{"compound": "SiO2", "space_group": "I-42d", "method": "AFQMC", "cohesive energy per atom [eV/atom]": 6.483, "measured": "SiO2 (quartz, P3121): cohesive energy = 434 kcal/mol"}
{"compound": "vanadium(V) sulfide", "space_group": "P21/m, #11", "method": "r²SCAN", "remark": "doubtful: it includes the strain energy of another functional's geometry", "E_f [eV/atom]": -0.7}